Calculated properties

* Si3GeSn2 in #119: DFT (PBEsol) Debye characteristic temperature from elastic data 352.4 K
* Cs2RbTaO8 in I-42m: MACE-MPA-0 (machine-learned potential) Debye characteristic temperature from elastic data 216.3 K
* Sc2TaNbO8 in #3: SevenNet-l3i5 (machine-learned potential) Debye characteristic temperature from elastic data 490.1 K
* Zr2SnGeO8 in #71: rigid-ion Morse (force field) Debye characteristic temperature from elastic data 661.1 K
* ordered In0.6Ga0.4As in #8: PET-OMAD-S (machine-learned potential) Debye characteristic temperature from elastic data 253.8 K
* Nb6PbSi in Pm-3: DFT (PBEsol) Debye characteristic temperature from elastic data 365.2 K
* In2Ga2Sb3P in #160: SevenNet-l3i5 (machine-learned potential) Debye characteristic temperature from elastic data 198.7 K
* HfSnGeSiO8 in #47: MACE-MPA-0 (machine-learned potential) Debye characteristic temperature from elastic data 593.9 K